First-principles data

## zinc blende SiGe, defect pair of carbon substituting for silicon and a silicon vacancy (CSi–VSi), an ordered alloy, charge +1, spin 1/2, about Cs symmetry, nucleus: Ge with 1 C at 2.08 Å and 3 Si at 2.44 Å, 3.41 Å from the atom with the most spin
HSE06 hybrid DFT results
remark: sensitive to the k-mesh
net spin on the atom (in its Voronoi cell): 0.020 electrons
net s spin on the atom (in its PAW sphere): 0.003 electrons
net p spin on the atom (in its PAW sphere): 0.010 electrons
net d spin on the atom (in its PAW sphere): 0.002 electrons

## (2×1)-reconstructed Si(100) carrying one Cl on every dimer atom, etch step (*Ge)2SiCl2 → the surface without it + SiCl2(g) (SiCl2 leaving; once the site has reacted with 1 Cl2; Ge in place of two of the site's Si neighbours), A = 1.18 nm² per surface cell
RPBE//r²SCAN+rVV10 results
remark: r2SCAN+rVV10 missed its lab check on barriers; a lower path may exist; includes the strain of a crowded layer
activation barrier: 0.16 eV
reverse barrier (from the adsorbed products): 0.67 eV
overall barrier (largest rise from any state to a later one, desorption included): 0.16 eV

## monoclinic HfO2 (P2_1/c, No. 14), fluorine substituting for oxygen (FO), charge -1, at a 3-fold site of O, C1 symmetry, atom: the defect's F, with 3 Hf and 2 O as neighbours
RPBE at r²SCAN's lattice results
single-atom (Einstein) wavenumber (stiffest axis, with all other atoms held): 444 cm-1

## zinc-blende InAs (F-43m), interstitial H, charge +1, no free-carrier scattering
PBEsol (partly with r²SCAN force constants) + T-matrix and Boltzmann transport results
remark: the same calculation in r2SCAN missed its lab check on dopants that give free carriers; the defect's scattering is probably a little low; the host's gap nearly or wholly closes in this functional; rough, as an atom is too loosely held to be harmonic
lattice thermal conductivity at 300 K (1e17 defects/cm³): 20.7 W/(m K)
lattice thermal conductivity at 300 K (1e18 defects/cm³): 20.2 W/(m K)
lattice thermal conductivity at 300 K (1e19 defects/cm³): 17.1 W/(m K)
lattice thermal conductivity at 300 K (1e20 defects/cm³): 10.3 W/(m K)
lattice thermal conductivity at 300 K (1e21 defects/cm³): 4.47 W/(m K)

## a-SiO2 with an OH site density of 4.1 sites/nm², tetrakis(ethylmethylamido)hafnium adsorbed on a full inhibitor layer of bis(dimethylamino)dimethylsilane (bound by SiMe2(NMe2)2 + H* → SiC4H12N* + C2H7N; 2.1 per nm²), slab cell with a surface area of 1.45 nm²
ωB97M-V//r²SCAN+rVV10 results
remark: not checked against measurements; one patch of a glass that a learned potential made; the slab has a lower form
molecular adsorption energy (negative if bound): -0.89 eV

## CH3CH2CH2CH2* → CH3CH2CH2CH* + H* on Ru(0001)
optB88-vdW//rev-vdW-DF2 results
remark: the same calculation in rev-vdW-DF2 missed its lab check
activation barrier from the adsorbed reactant: 0.39 eV

## InGaZnO4 (amorphous), O atom (neighbours Ga at 1.84 Å (which has 3 O), In at 2.14 Å (6 O), In at 2.28 Å (6 O); 2.87 Å from the defect) at an O vacancy (charge +1; the missing O was bonded to 2 Ga and 1 Zn; nearest metals Ga at 1.8 Å, Ga at 1.8 Å, Zn at 2.4 Å, Ga at 3.9 Å and In at 3.9 Å)
LAK on r²SCAN geometries results
remark: not checked against measurements; a learned potential made the glass; this form is never the stable one in HSE06
isotropic ¹⁷O hyperfine coupling: -36.1 MHz
principal ¹⁷O hyperfine value (smallest in size): -21.5 MHz
principal ¹⁷O hyperfine value (middle in size): -22.2 MHz
principal ¹⁷O hyperfine value (largest in size): -64.6 MHz

## α-Al2O3(0001) (initially bare) at a coverage of 2.9 HCl/nm², A = 1.37 nm² per surface cell
r²SCAN+rVV10 results
mean Bader charge before the modification (surface O bonded to 1 H of the added atoms): -1.71 e
mean Bader charge after the modification (surface O bonded to 1 H of the added atoms): -1.53 e
mean length of the intact back bonds to Al before the modification (surface O bonded to 1 H of the added atoms): 1.791 Å
mean length of the intact back bonds to Al after the modification (surface O bonded to 1 H of the added atoms): 1.960 Å

## P42/nmc tetragonal ZrO2, Mn on 6.25% of cation sites, compensating O vacancies on 3.12% of O sites, no applied stress, one SQS realization with cell contents Zr30Mn2O62
HSE06 on r²SCAN+rVV10 geometries results
remark: the same calculation in r2SCAN+rVV10 missed its lab check
energy relative to the polar Pca21 phase: -4.2 meV per formula unit

## antipolar orthorhombic (Pbca) Hf0.5Zr0.5O2 with Er on 6.25% of the cation sites and compensating vacancies on 1.56% of the O sites, stress-free, one quasi-random Hf15Zr15Er2O63 cell
DFT-LDA results
remark: not checked against measurements; 4f levels left out
calculated band gap (counting any defect levels): 3.47 eV

## Pmmn Cu3Al(100) with one adsorbed H atom per cell, 92 Å² surface cell, with the a axis shorter than b
r²SCAN + Boltzmann transport results
remark: this method missed its lab check on pure metals
diffuseness 1 - p of electron scattering (share of drift momentum lost, 0 if specular): 0.250
added resistivity times thickness per surface of a thick film (averaged over current directions): 4.18 μΩ cm nm
added resistivity times thickness per surface of a thick film (current along [001]): 3.72 μΩ cm nm
added resistivity times thickness per surface of a thick film (current along [010]): 4.65 μΩ cm nm
diffuse-scattering cross-section per defect: 13.3 Å²
rise in resistivity times thickness over the clean surface's, scaled to one defect per nm²: 2.23 μΩ cm nm

## lone indium atom on a free-standing one-layer InSe membrane with one missing Se atom in the top face, at the energy maximum along the penetration reaction coordinate
r²SCAN+rVV10 results
height above the sheet's mid-plane: -0.87 Å
Bader charge of In: 0.41 e
Hirshfeld moment of In: 0.10 μB
net spin moment: 1 μB
shortest In-Se distance: 2.66 Å
shortest In-In distance: 2.87 Å

## hydroxylated cubic bixbyite In2O3(111) at a bridging OH coverage of 3.4 per nm², band of the Hf-O stretch of O bonded to Hf and three In (mixed with the skeletal bend at In bonded to six O; one mode per cell) at the reacting site after the step O-H* + HfCl4 → O-HfCl3* + HCl, A_cell = 1.8 nm²
GGA-PBEsol results
remark: the product may have lower forms
mean length of the stretching bonds: 1.944 Å

## reaction [MoO2(O2)(OH)]⁻ + H2O2 ⇌ [MoO(O2)2(OH)]⁻ + H2O in aqueous solution, ligand, in any protonation state: peroxide
PBE0-D3(BJ)/SMD//B3LYP-D4 with no outer waters results
remark: not checked against measurements, and ωB97M-V/SMD's mean absolute error on binding constants is 8.1 log units
log10 of the equilibrium constant at 25 °C: 4.6

## cleavage of the W–O bond by H2O2 (O–O bond retained) in water for the WO2(OH)-OWO2OH cluster model of WO3, 3 additional explicit water molecules, 1 M etchant, pathway in which the metal first binds the incoming group
PBE0-D3(BJ)/SMD//B3LYP-D4 results
remark: this method missed its lab check; includes the metal's uptake of water; the metal may hold too few waters; forms with a further bridge, which can be much lower, were left out
Gibbs energy of the product complex relative to the separated reactants (25 °C): -17.3 kJ/mol

## reaction cyclo[C(CH3)N(CH3)SiN(CH3)]* → SiN(C(CH3)(NCH3))(CH3)* on Ir(111)
RPBE//rev-vdW-DF2 results
activation barrier from the adsorbed reactant: 0.59 eV

## pristine Cu(111), inhibitor layer of butylsilane (bound by SiH3(nBu) → SiC4H11* + ½ H2), slab cell with a surface area of 1.48 nm²
r²SCAN+rVV10 results
remark: this method missed its lab check on layers' densities and losses
reaction energy per added molecule (from 4 to 4.7 per nm²): -0.78 eV
reaction energy per added molecule (from 4.7 to 5.4 per nm²): -1.02 eV

## Be17Hf2 (R-3m, No. 166), structure optimized with r2SCAN
r²SCAN + spin-orbit coupling + Boltzmann transport with a constant relaxation time results
remark: the same calculation in r2SCAN missed its lab check on Hall coefficients for a constant mean free path
ordinary weak-field Hall coefficient at 295 K (negative if electron-like) (field along a): 2.92 ×10⁻¹⁰ m³/C
ordinary weak-field Hall coefficient at 295 K (negative if electron-like) (field along c): 1.81 ×10⁻¹⁰ m³/C
ordinary weak-field Hall coefficient at 295 K (negative if electron-like) (averaged over directions): 2.55 ×10⁻¹⁰ m³/C

## BP (F-43m, No. 216), As substituting for P at the (111) coherent twin boundary, rotation twin, q = 0, ΔE = E(defect at twin) − E(defect in bulk)
HSE06 on r²SCAN geometries (VASP) results
remark: not checked against measurements
site energy (1.0 Å from the fault's middle towards the cation face, in hexagonal stacking): -0.045 eV
site energy (1.6 Å from the fault's middle towards the anion face, in cubic stacking): -0.002 eV

## amorphous indium gallium zinc oxide (In:Ga:Zn = 1:2:1 in atomic ratio) with interstitial oxygen, at a site where it rests at charge 0 as a peroxide ion, with O bonded to Zn at 2.08 Å, Ga at 2.17 Å, In at 2.22 Å, and O bonded to Ga at 2.12 Å, In at 2.18 Å, Fermi level at the conduction band minimum, against ½O2
DD-PBE0 results
remark: a learned potential made the glass; not checked against measurements, and a related check on crystals missed; one site in one model
formation energy (charge 0): 1.15 eV
formation energy (charge -2): -2.28 eV

## amorphous ternary oxide containing indium and gallium in a mole ratio of 1 to 1, Ga atom (with a share of the trapped electrons; neighbours O at 1.86, 1.90 and 1.99 Å; nearest metal In at 2.55 Å; 1.61 Å from the defect) at an O vacancy (charge 0; the missing O was bonded to 1 In and 2 Ga; nearest metals Ga at 1.6 Å, In at 2.2 Å, Ga at 3.1 Å, Ga at 3.7 Å and In at 3.8 Å)
r2SCAN meta-GGA results
remark: not checked against measurements; a learned potential made the glass; with the core hole its sign may differ
initial-state Ga 1s binding-energy shift (relative to its element's mean in the defect-free film): 0.14 eV
initial-state Ga 1s binding-energy shift (relative to the same atom without the defect): 0.23 eV

## Si–Si bond breaking by HCl attack on Si(SiH3)F2-SiH3 in water (cluster model for Si), 3 more waters included explicitly, 1 mol dm⁻³ etchant with its components already associated, proceeds associatively
DLPNO-CCSD(T)/CBS//B3LYP-D4 plus ωB97M-V/SMD solvation results
remark: this method missed its lab check; in ωB97M-V/SMD it lies below a neighboring minimum, so is no barrier from that side
Gibbs energy of the first transition state relative to the separated reactants (Si-Cl forms and H transfer, 25 °C): 24.2 kJ/mol

## reaction Mo(N(CH3)2)4* → Mo(N(CH3)2)3* + N(CH3)2* on Mo(110) precovered with 3.4 N(CH3)2 per nm², lateral cell area: 1.75 nm²
RPBE//rev-vdW-DF2 results
remark: the reactant is unbound in this method, so this means little
activation barrier from the adsorbed reactant: 0.35 eV

## F + Ti system (two neutral atoms in free space), most stable electronic state found, E = 0 for the dissociated atoms
scalar-relativistic CCSD(T) results
remark: not checked against measurements
interaction energy (0.4 Å apart): 882.8 eV
interaction energy (0.45 Å apart): 647.1 eV
interaction energy (0.5 Å apart): 471.2 eV
interaction energy (0.6 Å apart): 248.9 eV
interaction energy (0.7 Å apart): 136.9 eV
interaction energy (0.8 Å apart): 78.90 eV